Simulation summary

r2SCAN+rVV10 predicts that the etch step *YF3 + *O + HF(g) + H2O(g) → *YF3-F + *O-H + H2O(g) (HF splitting its H-F bond over YF3 and O, with H2O as the proton's relay) on fluorinated bixbyite-phase Y2O3(111), surface F density 9.3 nm⁻² (simulation box with 1.94 nm² in-plane area) (remark: the surface has many forms, and lower ones may exist; charges from the smooth valence density) has a Bader charge of the reacting Y atom at the transition state of 2.30 e and a Bader charge of the reacting F atom at the transition state of -0.78 e. RPBE on r2SCAN+rVV10 geometries predicts that an MFM capacitor at 0 V (ferroelectric: Pca21 HfO2 (001), both electrodes: Ni-terminated NiSi2 (001)) (thickness = 8 cation planes, misfit strain applied to the fluorite-type NiSi2 electrodes, abrupt interfaces and a single domain assumed, polarization w.r.t. nonpolar cubic fluorite) (remark: the same calculation in HSE06 missed its lab check; the electrode is strained by up to 6.7%) has a hole barrier (interface that the polarization points toward) of 1.57 eV. ωB97M-V/SMD//B3LYP-D4 gives aqueous H3PO4/H3O⁺ scission of the Si-O bond of Si(OH)2-O within the cyclic cluster Si(OH)2O(SiH2O)4, a SiO2 model (associative reaction path, 1 M etchant as a preformed complex, 3 added explicit waters) (remark: this method missed its lab check; the vibrations don't confirm a saddle) an electronic energy of the third transition state relative to the separated reactants (Si-O breaks) of -16.1 kJ/mol. ωB97M-V/SMD//B3LYP-D4 predicts that aqueous silicon–hydrogen bond oxidation in the SiH(GeH3)2–H cluster model of SiGe with H2SO5 as the oxidant (microsolvated by 3 additional waters, 1 M etchant with its components preassociated, oxidation in a single step) (remark: this method missed its lab check) has a Gibbs energy of the reactant complex relative to the separated reactants (25 °C) of 31.9 kJ/mol and a Gibbs energy of the product complex relative to the separated reactants (25 °C) of -396.5 kJ/mol.